Computed values

TPSS run on VTe2H [R3m], neutral V vacancy, 28-atom cell, from the pure elements (remark: doubtful: it includes the strain energy of another functional's geometry) finished: formation energy = 3.58 eV
PBEsol run on Cu3PS4 [P-43m], neutral S_P, 32-atom cell, from the pure elements finished: formation energy = 2.12 eV
HSE06 run on Mg3RhCu2 [P-3m1], neutral O_i, 36-atom cell, from the pure elements (remark: doubtful: it includes the strain energy of another functional's geometry) finished: formation energy = -2.81 eV
LDA run on ordered Sc0.125In0.125Al0.75N [P3m1], neutral V_N (site 1 of 8), 64-atom cell, from the pure elements (remark: doubtful: it includes the strain energy of another functional's geometry) finished: formation energy = 6.11 eV
LDA run on PbSnSSe [Pm], neutral S vacancy (next to 1 Pb and 2 Sn), 32-atom cell, from the pure elements (remark: doubtful: it includes the strain energy of another functional's geometry) finished: formation energy = 2.43 eV
r2SCAN run on Ti3Nb3Ir2 [R32], neutral V_Nb, 32-atom cell, from the pure elements finished: formation energy = 2.95 eV
r2SCAN run on Ga5AlPSb5 [P1], neutral P_Ga (site 4 of 5), 24-atom cell, from the pure elements (remark: doubtful) finished: formation energy = 1.99 eV
r2SCAN+D3(BJ) run on In4Ga4Se7Te [Pm], neutral In vacancy (site 3 of 4), 32-atom cell, from the pure elements finished: formation energy = 2.66 eV
PET-OMat-S (machine-learned potential) run on TiSi7C8 [Cm], neutral C_Si (site 5 of 7), 64-atom cell, from the pure elements (remark: doubtful: the cell isn't fully relaxed) finished: formation energy = 3.62 eV
PBEsol run on Y8SiTe3Se3 [R-3m], neutral Si interstitial, 30-atom cell, from the pure elements finished: formation energy = -2.36 eV
SOGGA run on FePtCu [Imm2], neutral V_Pt, 27-atom cell, from the pure elements (remark: doubtful: it includes the strain energy of another functional's geometry) finished: formation energy = 2.78 eV
LDA run on Au4Ga3Sn3 [P3m1], neutral V_Au (site 4 of 4), 40-atom cell, from the pure elements (remark: doubtful: it includes the strain energy of another functional's geometry) finished: formation energy = 0.98 eV
HSE06 run on CuIrGeS4 [Imma], neutral V_Ge, 28-atom cell, from the pure elements (remark: doubtful: it includes the strain energy of another functional's geometry) finished: formation energy = 5.01 eV
LDA run on ordered In0.4Al0.6As [Cm], neutral Al_As (site 3 of 5), 30-atom cell, from the pure elements (remark: doubtful: it includes the strain energy of another functional's geometry) finished: formation energy = 3.19 eV
r2SCAN run on Fe3B7O13Cl [R3c], neutral B vacancy (site 2 of 3), 48-atom cell, from the pure elements finished: formation energy = 6.05 eV
r2SCAN+SOC run on Mg2LaAg [F-43m], neutral Mg vacancy (next to 4 Ag and 4 Mg), 64-atom cell, from the pure elements (remark: doubtful: it includes the strain energy of another functional's geometry) finished: formation energy = 1.66 eV